1. Li4OsH6 (space group R-3c, #167), Ir on the Os site, site fraction 1/4: r2SCAN meta-GGA (remark: doubtful) unit-cell edge length a 8.198 Å, cell parameter along the c axis 10.09 Å, relative change in volume per atom 0.002 %
2. NiHfAs2, (001) thin film, ~13 Å thick, indexed on the ordered crystal's axes: DFT (PBEsol) unit-cell edge length a 3.619 Å, b lattice parameter 5.509 Å, average distance from each atom to its closest neighbor 2.438 Å, thickness t measured between outermost atomic centres 11.88 Å
3. Fr3Bi (space group Fm-3m), Sn substituting for Bi, 1 in 8: r2SCAN meta-GGA unit-cell edge length a 9.613 Å, average bond length at the dopant site (8 nearest neighbors) 4.148 Å, relative change in volume per atom 0.564 %
4. beta-MoSi2 (space group P6222), Cu substituting for Si, 1 in 18: r2SCAN meta-GGA unit-cell edge length a 4.621 Å, cell parameter along the c axis 6.492 Å, average bond length at the dopant site (10 nearest neighbors) 2.597 Å, relative change in volume per atom 0.246 %
5. Zn7S2Se5 (space group Cm): r2SCAN meta-GGA unit-cell edge length a 6.842 Å, b lattice parameter 3.950 Å, cell parameter along the c axis 22.69 Å
6. ZnAc2O4 (space group I4/mmm, #139): HSE06 hybrid DFT unit-cell edge length a 5.601 Å, b lattice parameter 5.600 Å, cell parameter along the c axis 13.23 Å, crystal density 9.338 g/cm^3, average distance from each atom to its closest neighbor 2.223 Å, mean Zn–neighbor distance (4 nearest neighbors) 1.980 Å
7. FePtPdNi5 (space group P4/mmm, #123), Co on the Fe site, site fraction 1/4: DFT (PBEsol) unit-cell edge length a 3.673 Å, cell parameter along the c axis 6.937 Å, average bond length at the dopant site (12 nearest neighbors) 2.485 Å, relative change in volume per atom -0.189 %
8. La4SnSe3 (space group I4/mmm, #139), Ti on the Sn site, site fraction 1/4: r2SCAN meta-GGA (remark: doubtful: the run may have ended in a false, metastable or unconverged electronic or spin state) unit-cell edge length a 6.214 Å, cell parameter along the c axis 12.47 Å, average bond length at the dopant site (6 nearest neighbors) 3.015 Å, relative change in volume per atom -1.222 %